DFT results

Q: What does PET-MAD-S 1.6 (machine-learned potential) give for a (11-20) slab of hexagonal ordered Si0.5Ge0.5 (P-6m2, hexagonal) (7.8 Å film with H-terminated surfaces)?
A: The surface formation energy with respect to the bulk and H2 molecules is 0.336 J/m2.

Task: estimate the r²SCAN result for a (1 0 0) slab of orthorhombic Si3GeSn2 (Imm2, orthorhombic) (8.2 Å film with H-terminated surfaces) (remark: doubtful: it includes the strain energy of another functional's geometry).
Answer: surface formation energy with respect to the bulk and H2 molecules 0.244 J/m2

Task: estimate the PET-OMAD-S (machine-learned potential) result for the (100) surface of SnSi2Ge3 (Pmn21) (6.1 Å film, hydrogen-capped).
Answer: surface formation energy with respect to the bulk and H2 molecules 0.252 J/m2

Q: What does PBEsol give for a (0001) slab of rhombohedral ordered Sn0.5Ge0.5 (R-3m, rhombohedral) (7.2 Å film with H-terminated surfaces) (remark: doubtful: it includes the strain energy of another functional's geometry)?
A: The surface formation energy with respect to the bulk and H2 molecules is 0.398 J/m2.

Q: What does SevenNet-0 (machine-learned potential) give for a (1 0 0) slab of monoclinic SnGe5 (C2/m, monoclinic) (12.5 Å film with H-terminated surfaces)?
A: The surface formation energy with respect to the bulk and H2 molecules is 0.046 J/m2.

Task: estimate the PBE result for a (1 1 0) slab of zincblende Si0.5Sn0.5 (6.4 Å film with H-terminated surfaces) (remark: doubtful: it includes the strain energy of another functional's geometry).
Answer: surface formation energy with respect to the bulk and H2 molecules 0.287 J/m2

Q: What does PW91 give for a (10-10) slab of R8 silicon (R-3, rhombohedral) (6.1 Å film with H-terminated surfaces) (remark: doubtful: it includes the strain energy of another functional's geometry)?
A: The surface formation energy with respect to the bulk and H2 molecules is -0.033 J/m2.

Q: What does PET-MAD-S 1.6 (machine-learned potential) give for the (11-20) surface of SnGe3 (R3m) (8.5 Å film, hydrogen-capped)?
A: The surface formation energy with respect to the bulk and H2 molecules is 0.429 J/m2.

Task: estimate the PET-OMAD-S (machine-learned potential) result for a (1 1 0) slab of cubic carbon (Fd-3m, cubic) (16.4 Å film with H-terminated surfaces).
Answer: surface formation energy with respect to the bulk and H2 molecules -0.866 J/m2

Task: estimate the LDA result for a (0 0 1) slab of monoclinic ordered Ge0.4Si0.6 (C2/m, monoclinic) (10.6 Å film with H-terminated surfaces) (remark: doubtful: it includes the strain energy of another functional's geometry).
Answer: surface formation energy with respect to the bulk and H2 molecules 0.252 J/m2

Q: What does PBE give for the (0001) surface of 4H-Ge (P63/mmc) (20.0 Å film, hydrogen-capped)?
A: The surface formation energy with respect to the bulk and H2 molecules is 0.280 J/m2.

Q: What does SCAN give for a (1 1 0) slab of 3C-silicon carbide (F-43m, cubic) (9.2 Å film with H-terminated surfaces) (remark: doubtful: it includes the strain energy of another functional's geometry)?
A: The surface formation energy with respect to the bulk and H2 molecules is -0.079 J/m2.

Task: estimate the BLYP result for the (11-20) surface of GeSi3 (R3m) (3.9 Å film, hydrogen-capped) (remark: doubtful: it includes the strain energy of another functional's geometry).
Answer: surface formation energy with respect to the bulk and H2 molecules -0.035 J/m2

Task: estimate the PBE result for the (010) surface of SnSi5 (Imm2) (17.8 Å film, hydrogen-capped) (remark: doubtful: it includes the strain energy of another functional's geometry).
Answer: surface formation energy with respect to the bulk and H2 molecules 0.143 J/m2

Q: What does r²SCAN+rVV10 give for a (1 1 1) slab of gray tin (tin) (7.6 Å film with H-terminated surfaces) (remark: doubtful: it includes the strain energy of another functional's geometry)?
A: The surface formation energy with respect to the bulk and H2 molecules is 0.486 J/m2.

Task: estimate the r²SCAN result for a (11-20) slab of trigonal ordered Si0.25Ge0.75 (P3m1, trigonal) (8.0 Å film with H-terminated surfaces) (remark: doubtful: it includes the strain energy of another functional's geometry).
Answer: surface formation energy with respect to the bulk and H2 molecules 0.297 J/m2